DFT results

HISS run on Y₃Pt₂Ni (P2₁/m) finished: density of states within about 0.4 eV of the Fermi energy = 0.498 states/eV per atom
DFT (r2SCAN) run on Sr₂Rh₃Zn (R3̄m), neutral point defect Rh_Zn, 24-atom cell finished: mean radial shift ⟨Δr⟩ of the defect's first neighbours (negative if inward) = 0.004 Å, largest displacement of a host atom = 0.038 Å
DFT (r2SCAN) run on Pb₃TiSn₂O₉ (P3m1), neutral point defect Vac_Sn (site 1 of 2), 30-atom cell, from the pure elements finished: defect formation energy = 10.30 eV
rVV10 run on O₂I (P2₁/c), neutral point defect Vac_I (4-fold site), 24-atom cell, O-rich finished: defect formation energy = 0.87 eV